compound; space group; functional; remark; result
TiSi₃C₄; P-4m2; HSE06; -; calculated band gap 1.9 eV
Mg₂La₂Pd; I4/mmm; vdW-DF-C09; -; wavenumber of the lowest-lying optical phonon at the Brillouin zone centre (negative if imaginary) 54.12 1/cm
MgTaCu₂; Fm-3m; r2SCAN+rVV10; doubtful: it includes the strain energy of another functional's geometry; E_f 0.1 eV/atom
Nb₂WRuC₄; P3m1; LDA; -; density of electronic states g(E) within roughly 0.2 eV on either side of the Fermi level 0.433 states/eV per atom